Calculated properties

compound & space group & method & remark & formation energy [eV/atom] \\
\hline
FeW3 & Cmmm, No. 65 & hybrid DFT (HSE06) & - & 0.13 \\
MoAl & Cm & r²SCAN+rVV10 & doubtful: it includes the strain energy of another functional's geometry & -0.16 \\
GaSbO4 & P2/c & rev-vdW-DF2 & doubtful: it includes the strain energy of another functional's geometry & -1.76 \\
AlNiWTi & F-43m, No. 216 & SCAN & - & -0.11 \\